DFT results

Within r²SCAN + T-matrix and Boltzmann transport, an arsenic substitutional on oxygen in cubic In2O3 (charge state +3, As relaxed off-center, resembling an interstitial–vacancy pair, free-carrier scattering neglected) (remark: this method missed its lab check on dopants that give free carriers; the defect's scattering is probably a little low; rough, as it's largely extrapolated to long waves) is found to have a κL at 300 K with 1 × 10²¹ defects/cm³ of 3.45 W m⁻¹ K⁻¹.

A rhenium substitutional on carbon in 3C-SiC (F-43m) (Q = +1 e, N_unpaired = 2, off-site relaxation of Re, free-carrier scattering omitted, N_defect = 1 x 10^20 cm^-3) was studied in PBEsol (partly with r²SCAN force constants) + T-matrix and Boltzmann transport (remark: the same calculation in r2SCAN missed its lab check on dopants that give free carriers; the defect's scattering is probably a little low; leaves out scattering by the defect's spin or reorientation; from a small supercell, whose images affect the defect strongly), where its lattice thermal conductivity κL at 300 K including only the force-constant perturbation of the defect equals 238 W m⁻¹ K⁻¹.